First-principles data

When an O atom (bonded to 1 In and 2 Ga at 1.87 to 2.29 Å) in amorphous InGaZnO4 (defect-free, quenched sample 4) is calculated with LAK on r2SCAN geometries (remark: such values missed their lab check; a learned potential made the glass), the C_Q (e²qQ/h) of ¹⁷O is 4.55 MHz.